Relaxed structures from a DFT study of these cases:
- a regular As-As bond with added 2 H near the interface of Al2O3 on As-terminated In0.5Ga0.5As(001)
- a regular As-As bond near the interface of Al2O3 on As-terminated In0.5Ga0.5As(001)

They can include metastable forms and reference structures, such as a clean host or a free molecule. Learned potentials proposed many of the starting structures, and made any amorphous part.

A periodic cell (Al58As56Ga24H6In24O81, charge +2), relaxed in r2SCAN:
249
Lattice="11.849 0 0 0 11.7451 0 -0.5169 -0.4714 31.2563" pbc="T T T"
As 7.945 2.151 0.214
As 4.063 4.62 0.191
As 7.825 7.197 0.216
As 1.592 1.297 0.382
As 10.633 4.798 0.392
H 5.118 5.702 0.377
As 0.642 6.478 0.445
As 10.222 10.435 0.582
As 3.615 9.462 0.684
In 5.932 8.674 1.519
In 11.747 2.817 1.688
In 5.725 2.961 1.671
Ga 8.594 0.181 1.769
In 11.708 8.602 1.841
Ga 2.805 11.504 1.769
Ga 2.58 5.685 1.866
Ga 8.966 5.789 1.907
As 4.211 1.348 3.131
As 4.136 7.233 3.109
As 7.365 10.208 3.128
As 10.097 1.454 3.244
As 7.37 4.366 3.194
As 1.391 10.14 3.305
As 1.425 4.159 3.363
As 10.101 7.308 3.425
Ga 2.869 2.758 4.726
Ga 8.701 2.881 4.699
In 5.727 5.794 4.68
Ga 2.841 8.677 4.684
Ga 8.695 8.795 4.744
In 5.774 11.639 4.653
In 11.635 11.64 4.72
In 11.704 5.736 4.774
As 7.361 1.364 6.14
As 7.308 7.283 6.149
As 4.175 10.177 6.139
As 1.45 1.331 6.164
As 4.183 4.277 6.171
As 10.05 4.312 6.201
As 1.47 7.236 6.17
As 10.063 10.2 6.22
Ga 8.708 -0.075 7.649
In 11.696 2.826 7.625
Ga 2.802 5.751 7.622
Ga 8.683 5.81 7.631
In 11.689 8.693 7.644
Ga 2.803 11.611 7.635
In 5.788 2.814 7.652
In 5.742 8.731 7.667
As 4.163 1.343 9.1
As 10.086 1.369 9.085
As 1.428 4.314 9.083
As 7.342 4.335 9.104
As 4.149 7.211 9.08
As 10.057 7.248 9.102
As 1.438 10.161 9.107
As 7.354 10.204 9.111
Ga 2.8 2.84 10.538
Ga 8.734 2.853 10.53
In -0.168 -0.102 10.563
In 5.778 -0.092 10.618
In 11.632 5.74 10.565
In 5.711 5.765 10.597
Ga 2.782 8.65 10.555
Ga 8.712 8.74 10.585
As 1.404 1.419 11.991
As 7.384 1.442 12.025
As 1.378 7.203 12.01
As 7.325 7.251 12.015
As 4.193 10.08 11.99
As 10.086 4.237 12.051
As 4.139 4.262 12.061
As 10.096 10.198 12.051
Ga 2.807 -0.125 13.3
Ga 8.667 5.732 13.416
Ga 8.776 0.012 13.488
Ga 2.681 5.69 13.479
In -0.178 8.684 13.526
In -0.16 2.814 13.605
In 5.809 2.869 13.571
In 5.768 8.666 13.604
As 4.15 1.269 14.783
As 1.452 10.279 14.815
As 4.018 7.127 14.919
As 9.982 7.16 14.875
As 7.427 10.3 14.887
As 10.136 1.364 15.145
As 1.394 4.277 15.135
As 7.332 4.439 15.062
Ga 8.785 8.8 16.313
Ga 2.868 8.87 16.262
In 5.627 -0.184 16.374
Ga 2.781 2.545 16.39
Ga 8.707 2.949 16.479
In 11.53 5.798 16.495
In -0.089 -0.211 16.619
In 5.519 5.735 16.579
As 0.773 7.989 17.487
As 6.594 7.981 17.503
H 8.425 0.33 17.725
As 4.556 3.521 17.741
As 2.138 0.6 17.77
As 7.324 1.373 17.759
As 10.655 9.479 17.918
As 4.677 9.607 17.85
As 9.988 4.505 18.233
H 1.108 7.72 18.941
Al 3 3.951 19.433
O 9.591 -0.267 19.727
O 1.394 4.655 19.738
O 6.865 5.892 19.809
Al -0.171 3.726 19.851
Al 6.907 7.838 19.905
O -0.007 1.937 19.956
Al 8.621 5.704 19.96
Al 1.571 1.037 20.082
Al 7.456 1.738 20.193
O 6.925 9.608 20.188
O 4.504 0.339 20.304
O 8.765 7.476 20.394
Al 10.393 1.025 20.484
O 9.132 2.318 20.5
Al 8.32 10.657 20.519
O 2.738 2.493 20.649
O 3.807 5.157 20.555
Al 5.617 10.815 20.63
O 6.081 2.791 20.69
Al 4.491 1.948 20.761
O 7.116 0.161 20.948
Al 5.463 5.741 20.868
Al 2.111 5.839 21.033
O 5.44 7.507 21.077
O 1.156 -0.144 21.282
O 2.616 7.512 21.418
O 11.132 3.855 21.571
O 8.732 4.948 21.586
O 0.365 6.388 21.589
Al 9.843 8.232 21.655
O -0.314 8.885 21.862
O 9.12 9.855 21.879
Al 9.328 3.311 21.99
Al 4.13 8.304 22.009
O 4.722 10.023 22.016
O 10.499 0.705 22.261
Al 6.171 3.323 22.445
O 6.234 5.122 22.395
Al 1.063 7.83 22.418
Al 0.653 10.388 22.377
O 4.406 2.639 22.492
O 1.96 4.747 22.485
O 7.783 2.534 22.615
Al 0.16 4.986 22.611
Al 2.696 3.182 22.7
Al 7.923 5.894 22.905
O 9.29 7.149 22.986
O 1.908 9.369 23.072
Al 9.734 10.826 23.222
Al 11.403 1.813 23.321
O 1.234 2.39 23.286
O 10.084 2.963 23.646
Al 4.782 10.957 23.578
O 5.881 0.728 23.726
O 4.097 7.703 23.715
O 11.416 10.734 23.833
O 8.469 0.005 24.008
Al 7.466 1.459 23.987
O 3.524 0.491 24.106
O 1.233 7.231 24.111
O 7.09 7.055 24.211
O 6.116 3.132 24.297
O 11.416 5.145 24.299
Al 4.625 1.925 24.401
O 8.312 4.842 24.367
O 6.125 10.002 24.383
O 9.056 9.431 24.53
O 3.214 3.294 24.589
Al 8.802 7.71 24.615
Al 2.574 8.521 24.576
Al 5.398 7.173 24.769
Al 9.945 4.252 24.864
O 3.747 9.946 24.861
O -0.052 1.413 25.024
Al 7.711 10.436 24.974
Al 6.682 4.61 25.085
Al 1.519 2.404 25.172
O 5.127 5.465 25.248
Al 0.839 5.963 25.337
Al -0.131 -0.282 25.407
Al 3.005 -0.309 25.664
O 7.892 1.633 25.793
Al 3.62 4.603 25.777
O 2.521 5.908 25.947
O 9.527 6.991 25.991
Al 5.301 9.832 25.991
O 1.336 10.759 26.018
O 2.444 1.31 26.244
O 4.93 1.952 26.236
O 0.988 3.756 26.172
O 5.31 8.073 26.305
O 2.21 8.431 26.341
O 9.862 3.425 26.419
O 10.32 0.01 26.493
Al 9.523 1.637 26.577
O 7.103 10.218 26.617
Al 6.548 2.306 26.731
O 6.82 4.063 26.729
O 0.307 6.639 26.923
O 4.402 11.105 26.878
Al 10.62 7.513 27.219
O 11.146 9.219 27.297
O 3.503 3.84 27.423
Al 1.131 9.532 27.376
Al 3.5 2.026 27.489
Al 2.17 6.963 27.468
Al 1.106 3.658 27.927
Al 5.225 7.593 28.031
Al 10.595 10.795 28.002
Al 9.692 3.688 28.258
Al 6.755 4.807 28.322
O 3.847 6.514 28.27
O 6.613 6.545 28.345
Al 7.643 10.023 28.301
O 9.362 1.92 28.35
O 6.869 2.021 28.41
O 1.818 2.116 28.548
O 0.406 11.105 28.5
O 11.351 4.098 28.639
O 8.315 8.486 28.583
Al 4.734 11.218 28.637
O 8.465 4.873 28.742
O 1.698 5.269 28.685
O 1.773 8.407 28.693
O 9.018 11.118 28.721
O 10.318 6.748 28.815
O 4.712 9.127 28.785
O 4.413 1.331 28.888
Al 3.617 4.864 28.953
O 6.514 11.197 29.032
Al 8.423 6.812 29.07
Al 7.986 0.824 29.183
O 5.399 4.089 29.199
O 2.961 10.997 29.172
Al 1.575 0.459 29.302
Al -0.076 5.734 29.269
Al 3.076 9.236 29.577
Al 5.637 2.347 29.675
H 9.052 9.307 30.652
H 6.386 5.609 31.034
H 10.703 10.851 31.12

A periodic cell (Al58As56Ga24H6In24O81, charge +1, net moment 1 μB), relaxed in r2SCAN:
249
Lattice="11.849 0 0 0 11.7451 0 -0.5169 -0.4714 31.2563" pbc="T T T"
As 7.952 2.135 0.191
As 4.047 4.613 0.177
As 7.805 7.15 0.187
As 9.781 10.1 0.219
H 0.337 0.109 0.287
As 1.41 1.17 0.372
As 10.672 4.857 0.4
H 5.127 5.663 0.364
As 0.639 6.587 0.476
As 4.09 9.936 0.623
In 5.785 2.938 1.639
Ga 8.781 0.02 1.698
In 6.053 8.58 1.668
In 11.472 8.776 1.73
In 11.744 2.93 1.776
Ga 2.577 5.736 1.837
Ga 8.989 5.819 1.914
Ga 2.811 11.587 1.904
As 4.149 7.25 3.093
As 4.239 1.411 3.161
As 10.116 1.443 3.2
As 7.389 4.372 3.172
As 1.38 10.092 3.223
As 7.425 10.227 3.175
As 1.479 4.221 3.382
As 10.122 7.338 3.432
Ga 8.713 2.873 4.673
In 5.742 5.798 4.659
Ga 2.833 8.695 4.665
In 5.791 11.641 4.66
In 11.676 11.647 4.677
Ga 2.897 2.801 4.763
In 11.719 5.771 4.779
Ga 8.713 8.795 4.776
As 1.466 1.337 6.149
As 7.379 1.375 6.13
As 4.172 10.188 6.124
As 4.224 4.302 6.183
As 10.064 4.311 6.175
As 1.492 7.253 6.173
As 7.316 7.284 6.151
As 10.11 10.215 6.208
Ga 8.736 -0.067 7.635
In 11.702 2.828 7.611
Ga 2.822 5.764 7.626
Ga 8.693 5.804 7.618
Ga 2.814 11.624 7.635
In 5.809 2.822 7.661
In 5.746 8.736 7.658
In 11.713 8.709 7.655
As 4.183 1.347 9.1
As 10.105 1.372 9.084
As 1.441 4.311 9.071
As 7.365 4.336 9.111
As 4.164 7.22 9.087
As 10.071 7.246 9.091
As 1.46 10.175 9.117
As 7.371 10.212 9.091
Ga 2.807 2.84 10.537
Ga 8.753 2.854 10.534
In -0.158 -0.097 10.57
In 5.791 -0.097 10.613
In 11.647 5.737 10.555
In 5.727 5.768 10.598
Ga 2.801 8.656 10.564
Ga 8.721 8.74 10.572
As 1.418 1.42 11.999
As 7.396 1.439 12.026
As 1.388 7.201 12.008
As 7.334 7.257 12.016
As 4.214 10.083 11.999
As 10.106 10.194 12.049
As 10.102 4.239 12.058
As 4.147 4.267 12.064
Ga 2.817 -0.13 13.308
Ga 8.679 5.738 13.416
Ga 8.784 0.006 13.488
Ga 2.69 5.697 13.487
In -0.168 8.677 13.521
In -0.145 2.815 13.613
In 5.814 2.865 13.567
In 5.777 8.664 13.61
As 4.157 1.268 14.793
As 1.452 10.275 14.818
As 4.027 7.135 14.934
As 9.99 7.162 14.883
As 7.438 10.295 14.895
As 10.146 1.361 15.147
As 1.408 4.274 15.146
As 7.336 4.442 15.06
Ga 8.804 8.803 16.326
Ga 2.865 8.874 16.276
In 5.64 -0.188 16.37
Ga 2.794 2.541 16.41
Ga 8.712 2.946 16.467
In 11.539 5.799 16.495
In -0.074 -0.217 16.618
In 5.53 5.734 16.584
As 0.777 7.987 17.503
As 6.6 7.985 17.51
H 8.434 0.337 17.726
As 2.135 0.602 17.787
As 7.329 1.376 17.754
As 4.567 3.522 17.764
As 10.666 9.48 17.937
As 4.686 9.616 17.866
As 9.984 4.508 18.232
H 1.113 7.707 18.955
Al 2.99 3.953 19.43
O 9.58 -0.27 19.739
O 1.385 4.656 19.742
Al -0.183 3.727 19.849
O 6.859 5.887 19.816
Al 6.902 7.833 19.906
O -0.018 1.938 19.964
Al 8.617 5.698 19.957
Al 1.565 1.044 20.084
Al 7.452 1.733 20.182
O 6.917 9.599 20.201
O 4.488 0.35 20.311
O 8.759 7.469 20.394
Al 10.387 1.021 20.49
O 9.126 2.311 20.511
Al 8.306 10.654 20.526
O 3.798 5.158 20.559
Al 5.595 10.81 20.603
Al 4.488 1.965 20.743
O 2.725 2.504 20.666
O 6.087 2.792 20.694
O 7.098 0.159 20.937
Al 5.456 5.735 20.869
Al 2.103 5.839 21.032
O 5.432 7.501 21.082
O 1.143 -0.134 21.287
O 2.605 7.515 21.408
O 11.126 3.855 21.573
O 8.724 4.941 21.585
O 0.358 6.386 21.595
Al 9.834 8.227 21.65
O -0.322 8.886 21.848
O 9.109 9.847 21.883
Al 9.323 3.308 21.997
Al 4.119 8.305 22.001
O 4.704 10.023 22.003
O 10.491 0.697 22.27
Al 6.168 3.316 22.448
O 6.226 5.117 22.399
Al 1.057 7.839 22.402
Al 0.641 10.389 22.371
O 4.403 2.641 22.489
O 1.961 4.754 22.489
O 7.781 2.531 22.629
Al 0.161 4.977 22.613
Al 2.688 3.179 22.683
Al 7.915 5.884 22.901
O 9.277 7.145 22.982
O 1.907 9.378 23.058
Al 9.727 10.817 23.223
Al 11.401 1.813 23.316
O 1.225 2.401 23.277
Al 4.768 10.956 23.566
O 5.869 0.723 23.729
O 10.087 2.965 23.652
O 4.08 7.701 23.708
O 11.404 10.706 23.833
O 8.452 -0.014 24.002
Al 7.459 1.445 23.985
O 3.51 0.49 24.107
O 1.215 7.266 24.103
O 7.078 7.035 24.22
O 6.102 3.131 24.3
O 11.416 5.149 24.3
Al 4.613 1.925 24.396
O 8.305 4.833 24.362
O 6.107 9.986 24.363
O 9.042 9.413 24.539
O 3.2 3.28 24.589
Al 8.798 7.69 24.618
Al 2.562 8.53 24.575
Al 5.38 7.164 24.759
Al 9.941 4.258 24.872
O 3.733 9.945 24.857
O -0.037 1.384 25.002
Al 7.691 10.415 24.961
Al 6.667 4.616 25.077
Al 1.517 2.386 25.172
O 5.1 5.46 25.244
Al 0.804 6.021 25.32
Al -0.136 -0.3 25.4
Al 2.998 -0.315 25.667
O 7.888 1.631 25.78
Al 3.591 4.596 25.771
O 2.476 5.888 25.935
O 9.549 6.944 25.964
Al 5.293 9.824 25.981
O 1.329 10.74 26.019
O 4.917 1.949 26.231
O 0.964 3.7 26.192
O 2.435 1.294 26.263
O 5.292 8.063 26.292
O 9.852 3.419 26.421
O 2.212 8.414 26.353
O 10.321 0.01 26.482
Al 9.51 1.629 26.582
O 7.075 10.212 26.599
Al 6.539 2.307 26.708
O 6.809 4.065 26.721
O 0.286 6.666 26.908
O 4.397 11.098 26.87
Al 10.578 7.509 27.238
O 11.137 9.212 27.292
O 3.487 3.836 27.419
Al 1.117 9.508 27.37
Al 3.502 2.025 27.49
Al 2.131 6.931 27.477
Al 1.083 3.65 27.934
Al 5.196 7.572 28.011
Al 10.576 10.782 27.99
Al 9.677 3.678 28.26
Al 6.741 4.803 28.318
O 3.818 6.497 28.261
Al 7.644 9.981 28.278
O 9.351 1.91 28.352
O 6.856 1.986 28.376
O 6.581 6.537 28.351
O 8.356 8.43 28.404
O 0.38 11.109 28.503
O 1.82 2.118 28.576
Al 4.735 11.218 28.624
O 11.335 4.075 28.662
O 8.449 4.867 28.737
O 1.667 5.268 28.682
O 1.755 8.402 28.715
O 8.988 11.111 28.659
O 10.312 6.719 28.828
O 4.687 9.105 28.763
O 4.411 1.321 28.893
Al 3.607 4.848 28.955
O 6.502 11.153 29.017
Al 8.416 6.81 29.065
O 2.939 10.997 29.134
Al 7.958 0.792 29.169
O 5.391 4.069 29.184
Al 1.566 0.457 29.265
Al -0.105 5.701 29.335
Al 3.067 9.242 29.549
Al 5.659 2.334 29.671
H 10.334 10.506 30.849
H 6.385 5.516 31.081

A periodic cell (Al58As56Ga24H6In24O81), relaxed in r2SCAN:
249
Lattice="11.849 0 0 0 11.7451 0 -0.5169 -0.4714 31.2563" pbc="T T T"
As 7.943 2.153 0.213
As 4.081 4.626 0.189
As 7.816 7.215 0.216
As 1.894 1.569 0.343
H 5.128 5.727 0.342
As 10.663 4.811 0.395
As 0.678 6.482 0.481
As 3.516 9.394 0.619
As 10.246 10.446 0.58
In 5.827 8.645 1.525
In -0.027 2.786 1.613
Ga 2.783 11.503 1.643
In 5.708 2.942 1.694
Ga 8.601 0.173 1.782
Ga 2.627 5.676 1.909
Ga 8.977 5.8 1.896
In 11.746 8.618 1.855
As 4.2 1.302 3.118
As 7.345 10.185 3.09
As 10.143 1.461 3.202
As 7.39 4.353 3.183
As 4.2 7.183 3.17
As 1.442 10.162 3.281
As 1.423 4.142 3.359
As 10.12 7.313 3.417
In 5.795 11.643 4.643
Ga 2.893 2.746 4.708
Ga 8.732 2.869 4.671
In 5.743 5.743 4.708
Ga 2.86 8.67 4.665
Ga 8.693 8.79 4.722
In 11.653 11.628 4.694
In 11.728 5.734 4.766
As 7.393 1.354 6.129
As 7.332 7.267 6.147
As 4.198 10.169 6.132
As 1.467 1.315 6.152
As 4.207 4.229 6.189
As 10.071 4.302 6.189
As 1.492 7.23 6.167
As 10.077 10.188 6.2
Ga 8.728 -0.087 7.636
In 11.712 2.809 7.607
Ga 2.821 5.727 7.607
Ga 8.702 5.797 7.62
In 11.703 8.68 7.63
Ga 2.819 11.597 7.624
In 5.804 2.78 7.657
In 5.759 8.714 7.653
As 4.182 1.315 9.112
As 10.108 1.353 9.082
As 1.444 4.291 9.08
As 7.363 4.313 9.102
As 4.165 7.192 9.075
As 10.076 7.232 9.104
As 1.454 10.146 9.104
As 7.371 10.191 9.104
Ga 2.81 2.817 10.535
Ga 8.754 2.837 10.525
Ga 2.801 8.631 10.548
In -0.152 -0.118 10.558
In 5.788 -0.123 10.619
In 5.729 5.745 10.585
In 11.651 5.716 10.556
Ga 8.724 8.724 10.576
As 1.419 1.397 12.001
As 7.398 1.422 12.026
As 1.393 7.182 12.01
As 7.332 7.236 12.015
As 4.208 10.058 12.001
As 10.101 4.22 12.059
As 4.15 4.251 12.065
As 10.112 10.181 12.052
Ga 2.817 -0.15 13.308
Ga 8.68 5.722 13.412
Ga 8.789 -0.007 13.486
Ga 2.695 5.68 13.487
In -0.162 8.663 13.515
In -0.143 2.797 13.609
In 5.817 2.85 13.562
In 5.776 8.645 13.605
As 4.159 1.253 14.793
As 1.452 10.258 14.825
As 4.029 7.119 14.941
As 9.993 7.149 14.879
As 7.441 10.279 14.891
As 1.41 4.255 15.147
As 7.338 4.428 15.061
As 10.149 1.347 15.152
Ga 8.809 8.791 16.322
Ga 2.869 8.862 16.279
In 5.647 -0.201 16.364
Ga 2.797 2.523 16.412
Ga 8.716 2.936 16.466
In 11.544 5.788 16.488
In -0.071 -0.231 16.622
In 5.538 5.722 16.585
As 0.778 7.975 17.507
As 6.604 7.979 17.509
H 8.436 0.329 17.73
As 2.136 0.588 17.795
As 7.331 1.368 17.755
As 4.569 3.511 17.767
As 10.666 9.465 17.941
As 4.689 9.609 17.867
As 9.986 4.511 18.234
H 1.108 7.687 18.959
Al 2.996 3.961 19.427
O 9.594 -0.257 19.735
O 1.392 4.667 19.732
Al -0.175 3.738 19.846
O 6.872 5.896 19.814
Al 6.913 7.844 19.903
O -0.008 1.949 19.963
Al 8.628 5.71 19.961
Al 1.571 1.049 20.089
Al 7.461 1.743 20.18
O 6.932 9.612 20.194
O 4.505 0.362 20.307
O 8.766 7.483 20.4
Al 10.395 1.036 20.489
O 9.133 2.325 20.505
Al 8.32 10.667 20.523
O 3.805 5.172 20.55
Al 5.609 10.822 20.604
Al 4.498 1.98 20.732
O 2.731 2.512 20.661
O 6.1 2.806 20.686
O 7.112 0.169 20.938
Al 5.465 5.747 20.863
Al 2.109 5.854 21.022
O 5.442 7.513 21.072
O 1.152 -0.127 21.295
O 2.615 7.528 21.405
O 11.131 3.869 21.567
O 8.734 4.959 21.591
O 0.363 6.404 21.574
Al 9.843 8.245 21.656
O -0.316 8.898 21.863
O 9.12 9.867 21.883
Al 9.328 3.32 21.993
Al 4.133 8.315 21.998
O 4.719 10.033 22
O 10.498 0.717 22.266
Al 6.177 3.332 22.441
O 6.235 5.133 22.391
Al 1.065 7.842 22.408
Al 0.647 10.401 22.385
O 4.414 2.662 22.475
O 1.959 4.764 22.473
O 7.788 2.544 22.622
Al 0.159 5.003 22.602
Al 2.699 3.196 22.678
Al 7.923 5.907 22.906
O 9.296 7.162 22.988
O 1.905 9.379 23.067
Al 9.73 10.838 23.231
Al 11.405 1.829 23.318
O 1.233 2.413 23.271
O 10.085 2.976 23.646
Al 4.782 10.971 23.564
O 5.879 0.741 23.725
O 4.1 7.711 23.701
O 11.413 10.746 23.84
O 8.463 0.021 24.011
Al 7.458 1.476 23.997
O 3.523 0.505 24.082
O 1.243 7.229 24.09
O 7.092 7.075 24.197
O 6.118 3.142 24.289
O 11.407 5.162 24.283
Al 4.62 1.941 24.397
O 8.311 4.856 24.368
O 6.124 10.013 24.369
O 9.052 9.446 24.525
O 3.217 3.317 24.57
Al 8.803 7.723 24.616
Al 2.575 8.527 24.568
Al 5.399 7.18 24.757
O 3.744 9.959 24.842
Al 9.946 4.264 24.866
O -0.041 1.43 25.014
Al 7.704 10.447 24.97
Al 6.685 4.61 25.089
Al 1.523 2.431 25.154
O 5.135 5.473 25.237
Al 0.848 5.958 25.323
Al -0.131 -0.258 25.413
Al 3.006 -0.291 25.647
O 7.873 1.643 25.803
Al 3.623 4.619 25.773
O 2.533 5.932 25.93
O 9.521 7.003 25.992
Al 5.297 9.84 25.98
O 1.338 10.784 26.013
O 0.986 3.8 26.138
O 2.452 1.336 26.209
O 4.92 1.986 26.229
O 5.304 8.08 26.286
O 2.205 8.453 26.325
O 9.856 3.433 26.418
O 10.311 0.032 26.484
Al 9.502 1.65 26.592
O 7.098 10.215 26.607
O 6.821 4.073 26.732
Al 6.532 2.318 26.751
O 4.418 11.14 26.84
O 0.308 6.661 26.878
Al 10.627 7.516 27.217
O 11.137 9.232 27.277
O 3.486 3.863 27.416
Al 1.128 9.558 27.373
Al 3.474 2.046 27.489
Al 2.151 6.983 27.462
Al 1.099 3.692 27.903
Al 5.212 7.608 28.019
Al 10.576 10.8 27.993
Al 9.685 3.701 28.271
Al 6.75 4.83 28.324
O 3.835 6.53 28.258
O 6.604 6.567 28.334
Al 7.63 10.029 28.297
O 9.347 1.936 28.356
O 6.854 2.035 28.425
O 1.794 2.134 28.488
O 0.378 11.12 28.49
O 11.348 4.111 28.625
O 8.321 8.497 28.572
Al 4.717 11.239 28.609
O 8.461 4.894 28.736
O 1.68 5.296 28.674
O 1.761 8.424 28.669
O 4.704 9.158 28.735
O 9 11.132 28.703
O 10.331 6.756 28.817
O 4.403 1.35 28.873
Al 3.606 4.883 28.958
O 6.497 11.207 29.013
Al 8.424 6.83 29.092
O 2.931 11.014 29.084
Al 7.962 0.829 29.2
O 5.389 4.107 29.181
Al 1.544 0.48 29.304
Al -0.093 5.723 29.334
Al 3.066 9.268 29.558
Al 5.613 2.368 29.696
H 9.072 9.303 30.66
H 6.421 5.595 31.022
H 10.693 10.862 31.084
